Calculations on the aqueous conversion of [Co(C2H2O2S)(H2O)4] (octahedral, quartet, ligand bound by 1 carboxyl O and 1 thiol S) to [Co(C2H2O2S)(H2O)2] (tetrahedral, quartet, ligand bound by 1 carboxyl O and 1 thiol S) (balanced by liquid water; ligand, in any protonation state: thioglycolate) with PBE0-D3(BJ)/SMD//B3LYP-D4 with no outer waters (remark: not checked against measurements) yield a ΔG°(25 °C) of -6.7 kJ mol⁻¹.